DFT results

[SCAN] beta-GaSe in P63/mmc, 2D sheet, 1 layer (remark: doubtful: it includes the strain energy of another functional's geometry): ΔEf = -0.6 eV per atom
[HSE06 hybrid DFT] Ga3InAl2N3P3 in P31m, neutral Ga on the Al site, 36-atom cell: computed HOMO-LUMO energy gap ΔEHL = 0.000 eV
[r2SCAN meta-GGA] AgAuNb2Sc2(010) slab in Cm, 6.1 Å film: E_vac − EF = 3.6 eV
[r2SCAN+rVV10] Pt3IrSi4 in Pm: density of electronic states g(E) within roughly 0.4 eV on either side of the Fermi level = 0.212 states/eV per atom